Relaxed structures from a DFT study of the reaction HCOOH* → HCOO* + H* on Ru(0001) precovered with 1.3 cod per nm²

They can include metastable forms and reference structures, such as a clean host or a free molecule. Learned potentials proposed many of the starting structures, and made any amorphous part.

A slab (C16H24Ru100), relaxed in rev-vdW-DF2 with the first 50 atoms held:
140
Lattice="13.5531 0 0 -6.7765 11.7373 0 0 0 25" pbc="T T F"
Ru 0 1.565 6
Ru 2.711 1.565 6
Ru 5.421 1.565 6
Ru 8.132 1.565 6
Ru 10.842 1.565 6
Ru -1.355 3.912 6
Ru 1.355 3.912 6
Ru 4.066 3.912 6
Ru 6.777 3.912 6
Ru 9.487 3.912 6
Ru -2.711 6.26 6
Ru 0 6.26 6
Ru 2.711 6.26 6
Ru 5.421 6.26 6
Ru 8.132 6.26 6
Ru -4.066 8.607 6
Ru -1.355 8.607 6
Ru 1.355 8.607 6
Ru 4.066 8.607 6
Ru 6.776 8.607 6
Ru -5.421 10.955 6
Ru -2.711 10.955 6
Ru 0 10.955 6
Ru 2.711 10.955 6
Ru 5.421 10.955 6
Ru 1.355 0.782 8.138
Ru 4.066 0.782 8.138
Ru 6.777 0.782 8.138
Ru 9.487 0.782 8.138
Ru 12.198 0.782 8.138
Ru 0 3.13 8.138
Ru 2.711 3.13 8.138
Ru 5.421 3.13 8.138
Ru 8.132 3.13 8.138
Ru 10.843 3.13 8.138
Ru -1.355 5.477 8.138
Ru 1.355 5.477 8.138
Ru 4.066 5.477 8.138
Ru 6.777 5.477 8.138
Ru 9.487 5.477 8.138
Ru -2.711 7.825 8.138
Ru 0 7.825 8.138
Ru 2.711 7.825 8.138
Ru 5.421 7.825 8.138
Ru 8.132 7.825 8.138
Ru -4.066 10.172 8.138
Ru -1.355 10.172 8.138
Ru 1.355 10.172 8.138
Ru 4.066 10.172 8.138
Ru 6.777 10.172 8.138
Ru 0.012 1.556 10.274
Ru 2.692 1.559 10.27
Ru 5.435 1.573 10.269
Ru 8.133 1.554 10.274
Ru 10.826 1.57 10.263
Ru -1.358 3.906 10.263
Ru 1.349 3.908 10.281
Ru 4.066 3.905 10.271
Ru 6.775 3.91 10.264
Ru 9.486 3.919 10.275
Ru -2.715 6.257 10.266
Ru 0.004 6.272 10.271
Ru 2.711 6.281 10.261
Ru 5.417 6.268 10.274
Ru 8.14 6.256 10.269
Ru -4.07 8.605 10.27
Ru -1.351 8.608 10.265
Ru 1.371 8.599 10.262
Ru 4.043 8.599 10.27
Ru 6.776 8.603 10.276
Ru -5.422 10.974 10.271
Ru -2.72 10.951 10.27
Ru -0.012 10.962 10.252
Ru 2.715 10.954 10.261
Ru 5.432 10.956 10.281
Ru 6.771 0.77 12.324
Ru 9.495 0.815 12.319
Ru 8.126 3.117 12.337
Ru 10.819 3.148 12.329
Ru -0.03 3.192 12.326
Ru 5.462 3.153 12.324
Ru -1.365 5.461 12.324
Ru 4.118 5.47 12.35
Ru 6.803 5.466 12.325
Ru 9.496 5.48 12.336
Ru -2.698 7.834 12.33
Ru -0.069 7.814 12.325
Ru 5.494 7.814 12.324
Ru 8.127 7.803 12.334
Ru -4.022 10.101 12.329
Ru -1.361 10.159 12.312
Ru 4.098 0.741 12.36
Ru 12.167 0.796 12.354
Ru 2.687 3.119 12.363
Ru 1.309 5.501 12.362
Ru 6.815 10.146 12.368
Ru 1.329 10.198 12.356
Ru 4.071 10.163 12.351
Ru 1.359 0.782 12.819
Ru 2.731 7.818 12.821
H 12.158 0.596 14.205
H 4.17 0.99 14.182
H 2.988 2.937 14.212
H 1.622 5.343 14.223
H 3.921 5.315 14.184
H 1.501 10.329 14.195
H 3.77 10.263 14.239
H 6.567 10.372 14.247
C -0.243 0.789 14.332
C 3.007 0.788 14.314
C 3.501 6.407 14.327
C 1.894 9.222 14.318
C 2.269 2.033 14.387
C 2.052 6.411 14.391
C 3.342 9.201 14.409
C -6.284 11.277 14.412
H -0.68 2.784 14.929
H -0.06 8.626 14.911
H -3.308 10.55 14.948
H 5.439 6.989 14.973
C -0.104 1.929 15.328
C 0.968 8.539 15.31
C -3.897 11.403 15.33
C 4.405 7.075 15.351
C 1.295 7.057 15.547
C 1.35 2.359 15.563
C 4.071 8.554 15.584
C -5.345 10.953 15.57
H 0.354 6.506 15.704
H -5.357 9.865 15.74
H 1.378 3.444 15.753
H 5.004 9.107 15.777
H -0.591 1.653 16.285
H 4.377 6.509 16.304
H 0.971 9.099 16.267
H -3.415 11.706 16.282
H 1.761 1.877 16.467
H 1.893 6.932 16.467
H 3.446 8.677 16.486
H -5.752 11.42 16.485
